With HLE17, we obtain for Al-site Pb in K₃AlO₃ (#12) (1 in every 4 substituted) a net spin moment of the cell of 1 μB and a largest spin moment on one atom of 0.238 μB.

With HISS, we obtain for the Ba₃Ge₄ (010) surface (#71) (film 5.0 angstroms in thickness) a density of states within about 0.2 eV of the Fermi level of 0.626 states/eV per atom.